- N₂H₄* + Cl* → NH₂NH* + HCl* on Ir(111) (7.8 Cl/nm² precoverage), cell cross-section 1.03 nm^2: RPBE//rev-vdW-DF2 (remark: the layer rearranges into a higher form than its reference, and a lower one may exist; the barrier may be too high, as the path starts above the reactants' lowest state; the search may have missed a lower arrangement of the layer) activation barrier from the separately adsorbed reactants 0.73 eV
- reaction Ru(C6H6)(chd)* + O* → Ru(cyclo[CCHCHCHCHCH])(chd)* + OH* on Ru(10-11), chd: 1,3-cyclohexadiene: r2SCAN+rVV10//rev-vdW-DF2 (remark: the same calculation in rev-vdW-DF2 missed its lab check) activation barrier from the separately adsorbed reactants 1.41 eV
- Rh(CH₃)(PF₃)₂ + H → Rh(PF₃)₂ + CH₄ reaction with all species adsorbed on Rh(100): rev-vdW-DF2 (remark: this method missed its lab check; a bond is so stretched that an adsorbate may be little more than its pieces; the barrier may be far too high, as the path may not begin at the reactant's lowest pose) activation barrier from the separately adsorbed reactants 0.71 eV
- reaction Zr(CH3CH(CH2)CH3)Cl3* + H* → ZrCl3* + CH3CH(CH3)CH3* on Al-terminated D023-ZrAl3(110): RPBE//rev-vdW-DF2 activation barrier from the separately adsorbed reactants 0.55 eV